crystal, symmetry, functional, optical birefringence, n
potassium germanium bromide, No. 161, "r2SCAN, of the electrons alone, at long wavelengths", 0.025, 2.052
NaY3SiS7, No. 173, "r2SCAN, of the electrons alone, at long wavelengths", 0.028, 2.517
ZrTeS2, P21/m, "r2SCAN, of the electrons alone", 2.113, 3.760
Ba4OBr3Cl3, P63mc, "r2SCAN, of the electrons alone, at long wavelengths", 0.004, 1.782
Ge2TeI2, No. 166, "r2SCAN, of the electrons alone", 1.322, 3.693
Rb2AuICl6, No. 65, "r2SCAN, of the electrons alone, at long wavelengths", 0.453, 1.746
Cs2SnGeBr6, No. 160, "r2SCAN, of the electrons alone", 0.021, 2.490
Li2ZrMoO6, No. 146, "HSE06, of the electrons alone, at long wavelengths", 0.044, 2.140